Computed values

crystal; space group; case; theory; QTAIM (Bader) net atomic charge of Mn at the saddle point [e]; magnetic moment of Mn at the transition state [Bohr magnetons]; relaxation volume at the saddle point [Å^3]; d_min(Mn-N) at the TS [Å]
Ta₅N₆; P6₃/mcm, no. 193; Mnᵢ diffusion; r2SCAN; 1.38; 4.08; 12.3; 2.15